PBE predicts that TiHfN (100) (space group Pmn2_1, No. 31) (6.3-Å-thick slab) has an average DOS within approximately ±0.2 eV of the Fermi level of 1.006 states/eV per atom. r²SCAN gives TaTiGe2Si2 (110) (space group F222, No. 22) (6.3-Å-thick slab) an average DOS within approximately ±0.2 eV of the Fermi level of 0.468 states/eV per atom. PBE gives hexagonal close-packed lanthanum an average DOS within approximately ±0.2 eV of the Fermi level of 1.859 states/eV per atom and an average vF of 3.529 10⁵ m/s. PBE gives Ni2MnScP2 (010) (space group Pmc2_1, No. 26) (6.9-Å-thick slab) an average DOS within approximately ±0.2 eV of the Fermi level of 0.625 states/eV per atom, a DOS spin polarization near EF of -15.85 % and a maximum site-projected spin moment of 2.879 μB. PBE+D3(BJ) predicts that NbMo2S3Se3 (space group Cm) has an average DOS within approximately ±0.2 eV of the Fermi level of 0.371 states/eV per atom. PBE gives TlCu2Se2 (100) (space group I4/mmm, No. 139) (3.8-Å-thick slab) an average DOS within approximately ±0.2 eV of the Fermi level of 0.359 states/eV per atom. PBE predicts that the (11-20) surface of TaSiC2 (space group P63mc) (6.4 Å film) has an average DOS within approximately ±0.2 eV of the Fermi level of 0.258 states/eV per atom. r²SCAN gives MoAs2 (space group C2/m) an average DOS within approximately ±0.2 eV of the Fermi level of 0.327 states/eV per atom. PBE gives a (11-20) slab of Ga2La (around 8 angstroms thick, outermost gallium swapped out for silicon) (remark: doubtful) an average DOS within approximately ±0.2 eV of the Fermi level of 0.491 states/eV per atom. PBE predicts that FeCoNi (space group P3m1) has an average DOS within approximately ±0.2 eV of the Fermi level of 1.188 states/eV per atom, an average vF of 2.523 10⁵ m/s, a DOS spin polarization near EF of -67.56 % and a maximum site-projected spin moment of 2.418 μB. PBEsol gives the (110) surface of TiVSi4 (space group F222) (4.1 Å film) an average DOS within approximately ±0.2 eV of the Fermi level of 0.752 states/eV per atom. RPBE predicts that a (010) film of CoB (about 11 Å thick, with C for the outermost B) has an average DOS within approximately ±0.2 eV of the Fermi level of 0.619 states/eV per atom, a DOS spin polarization near EF of -9.20 % and a maximum site-projected spin moment of 0.349 μB. r²SCAN predicts that TiWO4 (100) (space group I-4m2, No. 119) (3.9-Å-thick slab) has an average DOS within approximately ±0.2 eV of the Fermi level of 0.457 states/eV per atom. PBE predicts that the (11-20) surface of CoNi2Si6 (space group P-3m1) (7.6 Å film) (remark: doubtful) has an average DOS within approximately ±0.2 eV of the Fermi level of 0.249 states/eV per atom. r2SCAN+SOC predicts that a (10-10) film of NbN (about 8 Å thick) has an average DOS within approximately ±0.2 eV of the Fermi level of 0.410 states/eV per atom. PBEsol predicts that Pd5PtSi3 (010) (space group Amm2, No. 38) (22.2-Å-thick slab) has an average DOS within approximately ±0.2 eV of the Fermi level of 0.213 states/eV per atom. PBEsol predicts that molybdenum phosphide (11-20) (space group P-6m2, No. 187) (6.4-Å-thick slab) has an average DOS within approximately ±0.2 eV of the Fermi level of 0.749 states/eV per atom. r²SCAN predicts that a (110) slab of NiPtCoMn (about 8 Å thick, orientation given in the ordered crystal's axes, with copper in place of the outermost manganese) has an average DOS within approximately ±0.2 eV of the Fermi level of 0.723 states/eV per atom, a DOS spin polarization near EF of -53.22 % and a maximum site-projected spin moment of 3.603 μB. PBEsol predicts that RhZr2 (101) (space group I4/mcm, No. 140) (6.3-Å-thick slab) has an average DOS within approximately ±0.2 eV of the Fermi level of 1.406 states/eV per atom. PBE gives Pt2Nb (010) (space group Immm, No. 71) (4.0-Å-thick slab) an average DOS within approximately ±0.2 eV of the Fermi level of 0.721 states/eV per atom. PBEsol predicts that rhodium ditelluride (100) (space group Pnnm, No. 58) (5.4-Å-thick slab) has an average DOS within approximately ±0.2 eV of the Fermi level of 0.781 states/eV per atom. PBE+D3(BJ) predicts that cupric oxide (101) (space group P4_2/mmc, No. 131) (10.3-Å-thick slab) has an average DOS within approximately ±0.2 eV of the Fermi level of 0.623 states/eV per atom. PBEsol gives the (010) surface of Ta2WMo2 (space group Fmmm) (9.1 Å film) an average DOS within approximately ±0.2 eV of the Fermi level of 0.711 states/eV per atom. PBEsol gives Ni2YSi2 (space group I4/mmm, No. 139) an average DOS within approximately ±0.2 eV of the Fermi level of 0.607 states/eV per atom.